Computed values

With DFT-PBEsol, we obtain for tetragonal C1 Ge2 Sn3 in I-4m2, No. 119 a calculated E_gap of 0.0 eV.